{"formula": "S-phase MgCuAl2(001)", "case": "d_slab = 10.7 Å", "xc": "r2SCAN", "remark": "doubtful: it includes the strain energy of another functional's geometry", "surface energy γ [J/m^2]": 1.6}
{"formula": "alpha-gallium oxide(0001)", "case": "d_slab = 9.0 Å", "xc": "LDA", "remark": "doubtful: it includes the strain energy of another functional's geometry", "surface energy γ [J/m^2]": 1.6}
{"formula": "B20 PtAl(110)", "case": "d_slab = 10.4 Å", "xc": "PW91", "remark": "doubtful: it includes the strain energy of another functional's geometry", "surface energy γ [J/m^2]": 1.8}
{"formula": "α-quartz silica(0001)", "sg": "P3_221", "case": "d_slab = 11.0 Å", "xc": "MS2", "remark": "doubtful: it includes the strain energy of another functional's geometry", "surface energy γ [J/m^2]": 2.5, "observed": "SiO2 (quartz, P3121): mean surface energy = 0.78 J/m² (powder)"}
{"formula": "CoNiGeSi(100)", "sg": "P2_1", "case": "d_slab = 9.0 Å", "xc": "PW91", "remark": "doubtful: it includes the strain energy of another functional's geometry", "surface energy γ [J/m^2]": 0.7}
{"formula": "MgCuO3", "sg": "R-3", "case": "(0001) surface, 18.2 Å film", "xc": "r2SCAN+D3(BJ)", "remark": "doubtful: it includes the strain energy of another functional's geometry", "surface energy γ [J/m^2]": 1.1}
{"formula": "In6Al(001)", "sg": "C2/m", "case": "d_slab = 9.4 Å", "xc": "r2SCAN+D3(BJ)-ATM", "remark": "doubtful: it includes the strain energy of another functional's geometry", "surface energy γ [J/m^2]": 0.6}
{"formula": "rock-salt silver chloride(001)", "sg": "Fm-3m", "case": "d_slab = 16.6 Å", "xc": "r2SCAN", "surface energy γ [J/m^2]": 0.2}
{"formula": "Ga4Al2Sb3As3(010)", "sg": "Cm", "case": "d_slab = 6.3 Å", "xc": "PET-OMAD-S+D3(BJ) (machine-learned potential)", "surface energy γ [J/m^2]": 0.8}
{"formula": "BaSrPI(11-20)", "sg": "R3m", "case": "d_slab = 9.2 Å", "xc": "MACE-MPA-0 (machine-learned potential)", "surface energy γ [J/m^2]": 0.5}
{"formula": "ZrTiN2", "sg": "R-3m", "case": "(11-20) surface, 6.2 Å film", "xc": "r2SCAN", "surface energy γ [J/m^2]": 2.8}
{"formula": "ZrTaC2(10-10)", "sg": "R-3m", "case": "d_slab = 5.6 Å", "xc": "SevenNet-0 (machine-learned potential)", "surface energy γ [J/m^2]": 3.4}
{"formula": "LaAlH6(11-20)", "sg": "R-3m", "case": "d_slab = 16.1 Å", "xc": "PET-OMAD-S (machine-learned potential)", "surface energy γ [J/m^2]": 0.2}
{"formula": "VTaO4(100)", "sg": "Cmmm", "case": "d_slab = 13.1 Å", "xc": "PBEsol", "surface energy γ [J/m^2]": 1.0}
{"formula": "Mo2Fe(001)", "sg": "Fmmm", "case": "d_slab = 19.3 Å", "xc": "PBE", "remark": "doubtful", "surface energy γ [J/m^2]": 2.9}
{"formula": "Rb5H4Cl(001)", "sg": "I4/mmm", "case": "d_slab = 12.4 Å", "xc": "r2SCAN", "remark": "doubtful: it includes the strain energy of another functional's geometry", "surface energy γ [J/m^2]": 0.1}